Simulation summary

Q: What does r²SCAN-D4//PBE0-D3(BJ) give for the gas-phase reaction SiH3(NEtMe) → SiH2 + HNEtMe (remark: not checked against measurements; the saddle lies below the separated products)?
A: The enthalpy of activation at 298 K (one step) is 253.4 kJ/mol.

Q: What does one-shot HSE06 on r²SCAN+rVV10 orbitals and geometries give for a free-standing (010) film of 6 cation layers cut from monoclinic (P21/c) Hf0.5Zr0.5O2 (Hf and Zr in alternate planes, with 2 HCl taken up on each face per 27 Å² cell) (remark: not checked against measurements; sensitive to the arrangement of H; the k-mesh can miss a band edge)?
A: The average bulk-based EA of the two surfaces is 3.76 eV.

Task: estimate the PBE0-D3(BJ)//ωB97X-D3(BJ) result for dissociative ionization of gaseous W(CO)$_{2}$(PH$_{3}$) by electron impact to give W(CO)$_{2}$ + PH$_{3}$⁺ + 2 e⁻ (remark: not checked against measurements).
Answer: thermodynamic energy threshold E$_{thr}$ at 0 K 11.80 eV

Task: estimate the scalar-relativistic PBE0 result for an isolated pair of neutral Be and Cs atoms (lowest electronic state found, relative to the separate atoms) (remark: not checked against measurements).
Answer: E$_{int}$ at R = 1.5 Å 10.65 eV, E$_{int}$ at R = 1.6 Å 7.732 eV, E$_{int}$ at R = 1.8 Å 4.425 eV, E$_{int}$ at R = 2 Å 2.905 eV, E$_{int}$ at R = 2.2 Å 1.756 eV and E$_{int}$ at R = 2.4 Å 0.963 eV

Task: estimate the PBEsol on r²SCAN geometries result for Bi_P at the (110) APB in cubic InP (F$\bar{4}$3m, #216) (after sliding sideways from the ideal structure, charge 0) (remark: not checked against measurements; the reference site may not be converged).
Answer: segregation energy at the site closest to the fault plane (negative = bound) -0.186 eV

Q: What does PBEsol + non-self-consistent spin-orbit coupling on rescaled r²SCAN geometries give for cubic Mo$_{3}$Si (Pm$\bar{3}$n, #223) (remark: not checked against measurements)?
A: The area-normalized bulk ballistic conductance G$_{bal}$/A along [001] at room temperature is 0.805 ×10¹⁵ S/m².

Q: What does scalar-relativistic Hartree-Fock give for an isolated pair of neutral Mn and I atoms (lowest electronic state found, spin-unrestricted) (remark: unlike r2SCAN's)?
A: The excess of α over β electrons at an interatomic distance of 1 Å is 0.00, the excess of α over β electrons at an interatomic distance of 1.8 Å is 6 and the excess of α over β electrons at an interatomic distance of 2 Å is 6.

Q: What does HSE06 ΔSCF on r²SCAN geometries give for an O atom (neighbours Ga at 1.86 Å (which has 4 O), Ga at 1.88 Å (5 O), Zn at 2.04 Å (5 O), Ga at 2.31 Å (5 O)) in amorphous InGaZnO_x (In/Ga/Zn molar ratio 4/2/3) (defect-free, quenched sample 6) (remark: not checked against measurements; a learned potential made the glass)?
A: The O 1s XPS binding energy shift vs. the mean over O atoms in the defect-free film is 0.41 eV.